the SbO5P(110) surface in C2/c, #15 (against: SiC) was studied in HSE06, with the vacuum from r²SCAN+rVV10, where its ionization energy I from DFT-HSE06 equals 12.18 eV and its HSE06 electron affinity equals 7.24 eV.
Within HSE06, with the vacuum from r²SCAN, the cadmium metagermanate ilmenite(0001) surface is found to have an ionization energy I from DFT-HSE06 of 6.45 eV and a HSE06 electron affinity of 3.07 eV.